Calculated properties

AlN (aluminum nitride), V_N–Ge_Al complex, charge -3, spin 1/2, about Cs symmetry, nucleus: Al with 4 N at 1.81 to 1.94 Å, 3.27 Å from the atom with the most spin, mean of 2 alike
functional: DD-PBE0 on HSE06 geometries
quadrupole coupling constant CQ(²⁷Al): -10.0 MHz
integrated spin magnetization in the atom's Voronoi volume: -0.001 electrons